compound; space group; case; functional; remark; result
orthorhombic AlMoTi2N2; Imm2, orthorhombic; at 12 GPa; r²SCAN; -; atomic volume 11 Å³ per atom
Cu2HgSnS4; I-42m; -2.4% uniaxial strain along [100]; MACE-MPA-0 (machine-learned potential); -; atomic volume 22 Å³ per atom
tetragonal Mn2Sr2OTe2F2; I4/mmm, tetragonal; -1% [110] uniaxial strain; sX-LDA; -; "theoretical minimum direct band gap 2.744 eV; maximum site-projected spin moment 4.661 μ_B"
LiYCl4; C2/m; -1% uniaxial strain along [010]; HSE06+D3; -; min. optical phonon freq. at Γ (imag. as negative) 70.19 cm^-1
monoclinic ScLuSe2O6F2; Pm, monoclinic; -; SevenNet-l3i5 (machine-learned potential); -; largest normal-mode wavenumber at the simulation cell's Brillouin-zone center 836.2 cm^-1
rhombohedral B2AsSb; R3m, rhombohedral; (0001) in-plane biaxial strain of +1.6%; r²SCAN; -; "energy relative to the unstrained structure 7.382 meV per atom; mean in-plane stress σ_∥ (positive = tensile) 4.536 GPa"
cubic Ti4O; Pm-3m, cubic; -; r²SCAN; -; formation energy per atom -1.2 eV/atom
ZrNiSi2; P4/nmm; -; r²SCAN+SOC; -; atomic volume 15 Å³ per atom
rhombohedral ordered Ge2.5Sn0.5N4; R-3m, rhombohedral; -; r²SCAN; doubtful; directionally averaged hole effective mass (harmonic mean) 0.817 mₑ
cubic MoVZr2; Fm-3m, cubic; -; BEEF-vdW; "not the ground state; without LO-TO splitting"; ω_max(Γ) 216 cm^-1
monoclinic Ti2Sc2O7; C2/m, monoclinic; in the Sc2Si2O7 lattice; HSE; -; theoretical band gap 5.4 eV
monoclinic GaIn2Cd3Sb3S3; Cm, monoclinic; -; MACE-MPA-0 (machine-learned potential); -; "isotropic aggregate V_S 1.826 km s⁻¹; Debye temperature from elastic constants 195.8 K"
monoclinic Al3Ga4N5As2; Cm, monoclinic; -; PET-MAD-S 1.6 (machine-learned potential); -; Debye temperature from elastic constants 539.3 K
tetragonal Co8B3C; P422, tetragonal; -; MS0; doubtful; formation energy per atom 0.0 eV/atom
monoclinic CdAg2SiSe2S2; Pc, monoclinic; -; GGA-PBEsol; -; atomic volume 23 Å³ per atom
cubic ZnNiLa2; Fm-3m, cubic; -; PET-OMat-S (machine-learned potential); -; formation energy per atom -0.2 eV/atom